First-principles data

We ran r²SCAN+rVV10 on NpCaRb2Te4 (space group P2/m) and found that its average volume per atom is 37.9 A^3/atom.
When ZnCuPt2Ba4 (space group P-6m2) is calculated with r²SCAN+rVV10, the Vzz(Cu) is 7.61 ×10²¹ V/m², the asymmetry parameter of the electric field gradient at Cu is 0.00, the unsigned quadrupole coupling constant (QCC) of Cu is 40.5 MHz, the frequency of the uppermost Cu NQR line is 20.2 MHz, the Vzz(Zn) is 8.76 ×10²¹ V/m² and the asymmetry parameter of the electric field gradient at Zn is 0.00.
We ran r2SCAN on Ta3Rh4Pd (space group Pmma) and found that its calculated fundamental gap including spin–orbit effects is 0.00 eV.
We ran r2SCAN on Be2PN3 (space group Cmc2_1) and found that its linear pressure coefficient of Eg is -1.5 meV/GPa, its calculated ∂Eg/∂(ln V) is 0.36 eV, its calculated change in the smallest direct energy gap per unit volumetric strain is 1.03 eV and its K is 231 GPa.
When SrZrP2 (space group R3m) is calculated with r2SCAN, the CIELAB lightness L* is 63, the a* coordinate in CIELAB color space is 12, the CIE b* is 7 and the metric chroma C*ab is 14.
We ran r²SCAN+rVV10 on Rb2BaSe2O6 (space group R-3m) and found that its unsigned quadrupole coupling constant (QCC) of Ba is 13.5 MHz, its frequency of the uppermost Ba NQR line is 6.76 MHz, its Vzz(Se) is -34.3 ×10²¹ V/m², its asymmetry parameter of the electric field gradient at Se is 0.00, its Vzz(O) is 13.0 ×10²¹ V/m² and its asymmetry parameter of the electric field gradient at O is 0.12.
We ran r2SCAN on Zr6Ba2O13 (space group C2/m) and found that its average Bader volume of Ba is 25.6 Å^3, its average Bader volume of Zr is 11.0 Å^3 and its average Bader volume of O is 15.4 Å^3.
We ran r2SCAN on Ti8Ga2C3N3 (space group P-3m1) and found that its ρ × λ (worst axis) is 52.6 ×10⁻¹⁶ Ω m².
When Ga3Zr2Mg3 (space group Pmmm) is calculated with r2SCAN, the interband ε2 averaged over 800–2500 nm is 21.
We ran r²SCAN+rVV10 shifted to the HSE06 gap on C12H10CrO3S (space group P2_1) and found that its direct-transition absorption onset at α = 1 × 10⁴ cm⁻¹ is 4.12 eV, its calculated absorption edge offset above Eg is 0.01 eV, its direct-transition absorption onset at α = 10 × 10⁴ cm⁻¹ is 4.18 eV, its linear absorption coefficient (direct transitions, 589 nm) is 0.00 per μm and its η_max of an ideal 0.5 μm thick solar cell (direct transitions only) is 0.0 %.
When CrZn2F6 (space group P2_1/c) is calculated with r²SCAN+U, the heat of formation is -2.58 eV atom⁻¹.
We ran r2SCAN on Ni3Co8 (space group C2/m) and found that its second-order elastic constant C44 is 150 GPa, its second-order elastic constant C55 is 85.1 GPa, its second-order elastic constant C66 is 158 GPa, its second-order elastic constant C15 is -56.9 GPa, its second-order elastic constant C25 is 6.7 GPa and its second-order elastic constant C35 is 56.1 GPa.